With DFT (LDA), we obtain for Ga2In2Te3S3 (#8) a strong-absorption onset (α = 10 μm⁻¹) of 1.593 eV, a 589 nm reflectivity of 36.27 %, a n at 589 nm of 3.772, a k at 589 nm of 0.951 and a n at 193 nm of 1.478. With CAM-B3LYP, we obtain for Ag2CdSiS4 (Pmn21) a strong-absorption onset (α = 10 μm⁻¹) of 6.389 eV, a 589 nm reflectivity of 12.16 %, a n at 589 nm of 2.071, a k at 589 nm of 0.000, a n at 193 nm of 2.668 and a k at 193 nm of 0.158. With DFT (r2SCAN), we obtain for Ga4InBAs6 (#6) a strong-absorption onset (α = 10 μm⁻¹) of 2.035 eV, a 589 nm reflectivity of 37.78 %, a n at 589 nm of 4.109, a k at 589 nm of 0.561, a n at 193 nm of 1.372 and a k at 193 nm of 2.685. With mBJ, we obtain for In2ZnGeN4 (#42) a strong-absorption onset (α = 10 μm⁻¹) of 3.097 eV, a 589 nm reflectivity of 18.28 %, a n at 589 nm of 2.424, a k at 589 nm of 0.374, a n at 193 nm of 2.500 and a k at 193 nm of 0.986. With DD-PBE0, we obtain for Zn2SiO4 (I-42d) a strong-absorption onset (α = 10 μm⁻¹) of 6.717 eV, a 589 nm reflectivity of 6.133 %, a n at 589 nm of 1.658, a k at 589 nm of 0.000, a n at 193 nm of 1.884 and a k at 193 nm of 0.124. In the lab, Zn2SiO4 (willemite, R-3) shows a refractive index of 1.691 (at 589 nm). With r2SCAN+D3(BJ), we obtain for SnAg4SiS2Te4 (#8) a strong-absorption onset (α = 10 μm⁻¹) of 1.119 eV, a 589 nm reflectivity of 28.20 %, a n at 589 nm of 3.122, a k at 589 nm of 0.635, a n at 193 nm of 1.767 and a k at 193 nm of 1.756. Calculations on Rb2Al2SeS3 (P1) with DFT (r2SCAN) yield a strong-absorption onset (α = 10 μm⁻¹) of 4.779 eV, a 589 nm reflectivity of 11.25 %, a n at 589 nm of 2.009, a k at 589 nm of 0.000, a n at 193 nm of 2.602 and a k at 193 nm of 1.220. With DFT (LDA), we obtain for I_{Cl} (site 1 of 2) in NiCs2BrCl5 (#107) (dopant: I, 20%) a strong-absorption onset (α = 10 μm⁻¹) of 0.990 eV, a n at 193 nm of 2.359 and a k at 193 nm of 0.362. With DFT (r2SCAN), we obtain for SnSSe (#26) a strong-absorption onset (α = 10 μm⁻¹) of 2.276 eV, a 589 nm reflectivity of 30.50 %, a n at 589 nm of 3.437, a k at 589 nm of 0.306, a n at 193 nm of 2.212 and a k at 193 nm of 2.512. With evGW0@PBEsol, we obtain for BiSbOS2 (Cmc21) a strong-absorption onset (α = 10 μm⁻¹) of 2.506 eV, a 589 nm reflectivity of 32.68 %, a n at 589 nm of 3.664, a k at 589 nm of 0.137, a n at 193 nm of 1.464 and a k at 193 nm of 2.233. With hybrid DFT (HSE06), we obtain for Au4K2AsPSe8 (#16) a strong-absorption onset (α = 10 μm⁻¹) of 2.580 eV, a 589 nm reflectivity of 23.69 %, a n at 589 nm of 2.872, a k at 589 nm of 0.249, a n at 193 nm of 2.018 and a k at 193 nm of 1.323. Calculations on Zr2TiHfS8 (#5) with HSE06+D3 yield a strong-absorption onset (α = 10 μm⁻¹) of 2.262 eV, a 589 nm reflectivity of 31.75 %, a n at 589 nm of 3.578, a k at 589 nm of 0.116, a n at 193 nm of 2.494 and a k at 193 nm of 1.527. Calculations on Bi2Sb2SeTe5 (#10) with r2SCAN+D4 yield a strong-absorption onset (α = 10 μm⁻¹) of 1.141 eV, a 589 nm reflectivity of 61.76 %, a n at 589 nm of 5.791, a n at 193 nm of 1.109 and a k at 193 nm of 1.125. With DFT-PBEsol, we obtain for Lu4Sn3GeO14 (R-3m) a strong-absorption onset (α = 10 μm⁻¹) of 4.445 eV, a 589 nm reflectivity of 14.18 %, a n at 589 nm of 2.208, a k at 589 nm of 0.000, a n at 193 nm of 2.834 and a k at 193 nm of 1.011. Calculations on K2TeCl4I2 (I4/mmm) with hybrid DFT (HSE06) yield a strong-absorption onset (α = 10 μm⁻¹) of 2.777 eV, a 589 nm reflectivity of 16.79 %, a n at 589 nm of 2.389, a k at 589 nm of 0.000, a n at 193 nm of 1.715 and a k at 193 nm of 0.845. With TM, we obtain for YGe2TaO8 (I-4m2) a strong-absorption onset (α = 10 μm⁻¹) of 4.195 eV, a 589 nm reflectivity of 13.89 %, a n at 589 nm of 2.188, a k at 589 nm of 0.000, a n at 193 nm of 2.268 and a k at 193 nm of 0.890. Calculations on Ba3P2S8 (#164) with DFT (LDA) yield a strong-absorption onset (α = 10 μm⁻¹) of 3.191 eV, a 589 nm reflectivity of 20.98 %, a n at 589 nm of 2.690, a k at 589 nm of 0.001, a n at 193 nm of 2.168 and a k at 193 nm of 1.542. Calculations on InAlGa3Sb5 (Cm) with r2SCANh yield a strong-absorption onset (α = 10 μm⁻¹) of 2.013 eV, a 589 nm reflectivity of 41.37 %, a n at 589 nm of 4.510, a n at 193 nm of 0.967 and a k at 193 nm of 2.519. Calculations on AgCuSr2Ba2Sb2 (#115) with revPBE0 yield a strong-absorption onset (α = 10 μm⁻¹) of 1.505 eV, a 589 nm reflectivity of 77.85 %, a n at 589 nm of 1.260, a k at 589 nm of 4.200, a n at 193 nm of 1.326 and a k at 193 nm of 1.994. With hybrid DFT (HSE06), we obtain for Se8Te3O (#5) (remark: doubtful) a strong-absorption onset (α = 10 μm⁻¹) of 1.441 eV. With r2SCANh, we obtain for HfMgN2 (#43) a strong-absorption onset (α = 10 μm⁻¹) of 4.639 eV, a 589 nm reflectivity of 15.89 %, a n at 589 nm of 2.325, a k at 589 nm of 0.000, a n at 193 nm of 2.865 and a k at 193 nm of 1.475. With DFT (r2SCAN), we obtain for SnIrTiLi (#216) a strong-absorption onset (α = 10 μm⁻¹) of 1.719 eV, a 589 nm reflectivity of 54.94 %, a n at 589 nm of 6.025, a k at 589 nm of 2.034, a n at 193 nm of 1.668 and a k at 193 nm of 2.103. Calculations on AlGa2AsSb2 (#1) with DFT-PBEsol yield a strong-absorption onset (α = 10 μm⁻¹) of 1.472 eV, a 589 nm reflectivity of 44.64 %, a n at 589 nm of 4.375, a k at 589 nm of 1.649, a n at 193 nm of 0.752 and a k at 193 nm of 2.317. Calculations on SnCdO3 (#167) with hybrid DFT (HSE06) yield a strong-absorption onset (α = 10 μm⁻¹) of 4.274 eV, a 589 nm reflectivity of 10.85 %, a n at 589 nm of 1.982, a k at 589 nm of 0.000, a n at 193 nm of 2.154 and a k at 193 nm of 0.364. With DFT-PBEsol, we obtain for La2W3O12 (C2/c) a strong-absorption onset (α = 10 μm⁻¹) of 4.044 eV, a 589 nm reflectivity of 15.22 %, a n at 589 nm of 2.279, a k at 589 nm of 0.000, a n at 193 nm of 2.042 and a k at 193 nm of 1.059. With DFT (r2SCAN), we obtain for LaSbO4 (#15) a strong-absorption onset (α = 10 μm⁻¹) of 4.404 eV, a 589 nm reflectivity of 12.10 %, a n at 589 nm of 2.066, a k at 589 nm of 0.000, a n at 193 nm of 2.339 and a k at 193 nm of 0.661. With B3PW91, we obtain for In2Mg4LiNaSe8 (#6) a strong-absorption onset (α = 10 μm⁻¹) of 3.793 eV, a 589 nm reflectivity of 14.68 %, a n at 589 nm of 2.242, a k at 589 nm of 0.000, a n at 193 nm of 2.742 and a k at 193 nm of 1.219. With DFT-PBEsol, we obtain for Ta2SrBaN2O4 (#8) a strong-absorption onset (α = 10 μm⁻¹) of 1.905 eV, a 589 nm reflectivity of 26.49 %, a n at 589 nm of 2.982, a k at 589 nm of 0.608, a n at 193 nm of 1.938 and a k at 193 nm of 1.067. With HSE06+D3, we obtain for TeSeO4 (Pmc21) a strong-absorption onset (α = 10 μm⁻¹) of 5.226 eV, a 589 nm reflectivity of 11.14 %, a n at 589 nm of 2.002, a k at 589 nm of 0.000, a n at 193 nm of 2.299 and a k at 193 nm of 1.160. Calculations on AlGa5N5P (P1) with hybrid DFT (HSE06) yield a strong-absorption onset (α = 10 μm⁻¹) of 4.554 eV, a 589 nm reflectivity of 17.18 %, a n at 589 nm of 2.416, a k at 589 nm of 0.000, a n at 193 nm of 2.978 and a k at 193 nm of 1.102. Calculations on TiZnCu2S4 (#31) with hybrid DFT (HSE06) yield a strong-absorption onset (α = 10 μm⁻¹) of 2.554 eV, a 589 nm reflectivity of 26.49 %, a n at 589 nm of 3.121, a k at 589 nm of 0.003, a n at 193 nm of 2.356 and a k at 193 nm of 1.390. Calculations on TiCuNaF6 (#149) with hybrid DFT (HSE06) yield a strong-absorption onset (α = 10 μm⁻¹) of 2.584 eV, a 589 nm reflectivity of 7.115 %, a n at 589 nm of 1.728, a k at 589 nm of 0.000 and a n at 193 nm of 1.625.